Simulation summary

formula & space group & system & experimental value & functional & remark & result \\
\hline
Pb$_2$Zn$_2$SeTe$_3$ & P-4m2, no. 115 & - & - & r²SCANh & - & onset of strong absorption (10 per μm) 1.954 eV; reflectance at 589 nm 32.74 %; refractive index at 589 nm 3.550; extinction coefficient at 589 nm 0.640; refractive index at 193 nm 1.361; extinction coefficient at 193 nm 2.033 \\
CuInSb & I4mm, no. 107 & - & - & sX-LDA & - & density of states within about 0.2 eV of the Fermi level 0.315 states/eV per atom; mean Fermi velocity 12.10 10⁵ m/s \\
C$_5$H$_6$N$_2$S$_4$ & P-1, no. 2 & under 6 GPa & - & HSE06+D3(BJ) & - & theoretical band gap 0.69 eV \\
Sc$_2$GeSe & C2/c, no. 15 & - & - & GGA-PBEsol & - & formation energy -1.30 eV per atom \\
Fe$_6$TlGe & P4/mmm, no. 123 & - & - & GGA-PBEsol & - & theoretical band gap 0.00 eV \\
Ge$_2$MgSSe$_2$ & P-3m1, no. 164 & - & - & GGA-PBEsol & - & hole mass (harmonic mean over directions) 0.198 m_e \\
NaBrF$_2$ & R-3m, no. 166 & - & - & GGA-PBEsol & - & volume 18.2 Å³ per atom \\
10H-SiC & P3m1, no. 156 & - & SiC (α, P63mc): hole mass 1 m_e (weighted average) & GLLB-SC & - & hole mass (harmonic mean over directions) 0.623 m_e \\
CdHgZn$_2$Te$_4$ & Pmm2, no. 25 & Pm site ordering, fraction of unlike pairs = 62% & - & r²SCAN & - & energy relative to the Pm order with 46% unlike pairs 2.727 meV/atom \\
C$_{16}$H$_{24}$Cl$_2$N$_2$O$_4$ & P-1, no. 2 & biaxially strained by +2% in the (001) plane & - & PET-OMAD-S+D3(BJ) (machine-learned potential) & - & energy relative to the unstrained cell 0.321 meV/atom; mean in-plane stress, positive in tension 0.321 GPa \\
InBN$_2$ & P-6m2, no. 187 & - & - & BEEF-vdW & doubtful: it relaxed to a cell whose proportions differ from the given one's by over 8%; without LO-TO splitting & highest zone-center phonon frequency 870 cm⁻¹ \\
P2S3 & P21/c & on the lattice of As2S3 & - & PBE0 & - & theoretical band gap 3.72 eV \\
AgNaMnTe2 & F222 & - & - & GGA-PBEsol & - & volume 26.1 Å³ per atom \\
C$_{10}$H$_8$Cl$_2$CuI$_2$N$_2$ & P-1, no. 2 & - & - & r²SCAN+D3(BJ) & doubtful: the result may have an error that comes from the set-up or the analysis & mean electron effective mass 3.49 electron masses \\
AgAlGeO$_4$ & I-4, no. 82 & (001)-plane biaxial strain: +2.4%, cell clamped out of plane & - & r²SCAN & - & mean distance to the nearest neighbour 1.834 Å; shortest distance from Al to its first shell of neighbours 1.749 Å; longest distance from Al to its first shell of neighbours 1.795 Å \\
PbGeSi & P-3m1, no. 164 & biaxially strained by +2.4% in the (0001) plane & - & r²SCAN & doubtful & energy relative to the unstrained cell 5.472 meV/atom \\